Simulation summary

We ran PBEsol ΔSCF on r2SCAN+rVV10 geometries on a surface Cu atom (bonded to O, and to O of the adsorbate; 0.6 Å below the adsorbate-free surface's top heavy atom) beside intact adsorbed iPrOH on pristine Cu2O (111) facet (coverage 0.81 per nm²) (remark: its lab check passed, but had no case like this; another termination may be more stable; the surface is metastable, as it has a lower form; includes a rearrangement of the slab; less sure for a transition metal in a compound) and found that its Cu 2p3/2 chemical shift referenced to the substrate's own Cu 2p3/2 line is 0.27 eV.